| Formula | Space group | Case | Functional | Result | observed |
|---|---|---|---|---|---|
| Ni3Pu | R-3m | - | r2SCAN | computed band gap 0.0 eV | - |
| Na4Y3VO8 | C2/m | - | r2SCAN+U | nearest neighbours (V–O) 2.09 Å; nearest neighbours (Y–O) 2.24 Å; nearest neighbours (Na–O) 2.44 Å | - |
| Ba3CaPd | Pm-3m | - | r2SCAN | states at the Fermi level per eV per atom of its element (Ba 5d) 0.67; states at the Fermi level per eV per atom of its element (Ca 3d) 0.51; states at the Fermi level per eV per atom of its element (Pd 4d) 0.032 | - |
| In2Zn5Te8 | I-4m2 | - | r2SCAN+rVV10 | electron density of states mass 0.21 m_e; effective density of conduction states at 300 K 2.3e+18 per cm³; distance to the next conduction band 0.02 eV; hole mass 0.59 m_e; hole density of states mass 0.94 m_e; effective density of valence states at 300 K 2.3e+19 per cm³ | - |
| U3Rb3Ge2O13 | P-62c | - | HSE06 | sizes of the largest moments within atomic spheres (U) 0.89 μB | - |
| InNbTa | I4mm | - | r2SCAN | states at the Fermi level per eV per atom of its element (Ta 5d) 0.79; states at the Fermi level per eV per atom of its element (Nb 4d) 0.94; states at the Fermi level per eV per atom of its element (In 5s) 0.024; states at the Fermi level per eV per atom of its element (In 5p) 0.14 | - |
| NpInLiCl6 | P-31c | - | r2SCAN+U | site moments (Np) 2.89 μB | - |
| Pd2RhFe | P4mm | - | r2SCAN | bulk modulus 187 GPa | - |
| SnMnLi2Br6 | R3 | - | r2SCAN+U+rVV10 shifted to the HSE06 gap | onset of direct absorption at 1 per μm 3.89 eV; computed onset above band gap 0.15 eV; onset of direct absorption at 10 per μm 3.97 eV; direct absorption at 589 nm 0.00 per μm; efficiency of an ideal solar cell 0.5 μm thick by direct absorption 0.1 % | - |
| Sn7Te10 | R-3m | - | r2SCAN+rVV10 | states at the Fermi level 0.48 per eV per atom | - |
| ZnAgSr4 | P4/mmm | - | r2SCAN | elastic constant (C11) 37.9 GPa; elastic constant (C12) 10.9 GPa; elastic constant (C13) 9.6 GPa; elastic constant (C33) 29.3 GPa; elastic constant (C44) 10.2 GPa; elastic constant (C66) 8.3 GPa | - |
| C14H11N2O11Tb | P-1 | - | r2SCAN+rVV10 | mean electron mass 5.70 m_e | - |
| C10H24Cl4CuN4S2 | P-1 | - | r2SCAN+rVV10 | mean Bader basin volume (N) 16.2 Å³; mean Bader basin volume (H) 5.4 Å³; mean Bader basin volume (Cu) 11.9 Å³; mean Bader basin volume (C) 7.8 Å³; mean Bader basin volume (S) 25.4 Å³; mean Bader basin volume (Cl) 29.9 Å³ | - |
| TiV2Ru | Immm | 99Ru Mössbauer spectrum | r2SCAN | isomer shift against Ru metal (Ru) 0.18 mm/s; quadrupole coupling (Ru) -0.46 mm/s; field gradient Vzz (Ru) -5.91 ×10²¹ V/m²; field gradient's asymmetry (Ru) 0.08 | - |
| Mn3Fe4 | I4/mmm | - | r2SCAN | resistivity times mean free path along worst axis 53.6 ×10⁻¹⁶ Ω m²; spin polarisation of current 9 % | - |
| Np2H2SeS | P-3m1 | recoil-free γ-ray resonance absorption by neptunium-237 | r2SCAN | isomer shift against NpAl2 (Np) 26 mm/s | - |
| ordered BaGe2.5Si1.5O9 | P-6 | - | r2SCAN | electrons per atom (filled shells, Si 3p) 0.9; band centre from the valence band top (filled shells, Si 3p) -4.58 eV; electrons per atom (filled shells, O 2p) 5.1; band centre from the valence band top (filled shells, O 2p) -2.63 eV | - |
| Ti4AuC2Bi | P-6m2 | - | r2SCAN | energy of formation -0.6 eV/atom | - |
| Mn2TiTe4 | C2/m | - | r2SCAN | elastic constant (C44) 20.2 GPa; elastic constant (C55) 24.7 GPa; elastic constant (C66) 29.4 GPa; elastic constant (C15) -1.4 GPa; elastic constant (C25) 2.0 GPa; elastic constant (C35) 4.3 GPa | - |
| V4O7F5 | P1 | - | r2SCAN+U | electron density of states mass 6.3 m_e; effective density of conduction states at 300 K 4e+20 per cm³; distance to the next conduction band of its spin 0.05 eV; hole density of states mass 25 m_e; effective density of valence states at 300 K 3.1e+21 per cm³; distance to the next valence band of its spin 1.01 eV | - |
| BiOSe | I4/mmm | - | r2SCAN | nearest neighbours (Se–Se) 2.35 Å; nearest neighbours (Bi–O) 2.36 Å | - |
| Ti2Fe4BaO11 | C2/c | - | r2SCAN+U | electron density of states mass 3.0 m_e; effective density of conduction states at 300 K 1.3e+20 per cm³; distance to the next conduction band of its spin 0.00 eV; distance to the conduction bottom of the other spin 0.02 eV; hole mass 3.0 m_e; hole density of states mass 3.9 m_e | - |
| Ga2Ca3Cl8 | C2/m | - | r2SCAN+rVV10 | electron mass (along b) 0.57 m_e; electron mass (at 24° from [101]) 0.68 m_e; electron mass (at 17° from [10−1]) 1.3 m_e | - |
| rutile TiO2 | P4_2/mnm | - | r2SCAN | electron mass (in the ab plane) 1.2 m_e; electron mass (along c) 0.89 m_e | TiO2 (anatase, I41/amd): electron mass 1 m_e (single crystal) |